| Formula | Symmetry | Method | Result |
|---|---|---|---|
| AuSn₂As₃ | Cc, #9 | r2SCAN+rVV10 | gold 5d density of states at the Fermi energy per eV per gold atom 0.050; tin 5s density of states at the Fermi energy per eV per tin atom 0.022; tin 5p density of states at the Fermi energy per eV per tin atom 0.026; arsenic 4s density of states at the Fermi energy per eV per arsenic atom 0.010; arsenic 4p density of states at the Fermi energy per eV per arsenic atom 0.081 |
| SrPtAuAl₂ | P4/nmm, #129 | r2SCAN meta-GGA | hyperbolic spectral bandwidth Δ(ħω) 0.00 eV; average imaginary part of the interband relative permittivity (800–2500 nm) 47 |
| Ta₂Nb₂Pd | Fmmm, #69 | r2SCAN meta-GGA | K0 192 GPa |
| La4Ce3YN8 | R-3m | r2SCAN meta-GGA | average QTAIM atomic volume of La 19.9 Å^3; average QTAIM atomic volume of Ce 17.8 Å^3; average QTAIM atomic volume of Y 13.9 Å^3; average QTAIM atomic volume of N 15.8 Å^3 |
| YRhIrGa₂ | I-4m2, #119 | r2SCAN meta-GGA | g(EF) 0.40 per eV per atom |
| Ra2MnBr6 | P21/c | r2SCAN+U+rVV10 shifted to the HSE06 gap | RI at 589 nm (vibration direction 15° from a) 1.89; index of refraction along b at a wavelength of 589 nm 1.91; n(589 nm) at 20° from c 1.91 |
| Na₂Pb₂InBr₇ | Imm2, #44 | r2SCAN+rVV10 | electron effective mass for density of states calculations 1.0 m0; conduction band effective density of states Nc at 300 K 2.6e+19 per cm³; energy offset of the second conduction band from the first 0.11 eV; hole effective mass 0.34 m0; mh* (DOS) 0.82 m0; VB effective density of states at 300 K 1.9e+19 per cm³ |
| LiAgInF6 | P42nm | r2SCAN meta-GGA | energy above the ground-state hull 49 meV/atom; E_coh per atom 3.71 eV per atom; crystal density 4.89 g/cm3 |